PET-OMat-S (machine-learned potential) predicts that Mg4ZnSe5 [I-4m2] has a softest optical mode frequency at q = 0 (negative if unstable) of 46.31 cm-1, an isotropic average of the lattice thermal conductivity tensor at 300 K of 11.91 W m-1 K-1, a lattice thermal conductivity perpendicular to the c axis at 300 K of 13.66 W m-1 K-1 and a mean phonon thermal conductivity κph at 300 K, excluding phonon-isotope scattering of 12.56 W m-1 K-1.

r2SCAN gives Ba2MgP2 [Cmc21] an electron band mass of 0.47 m0.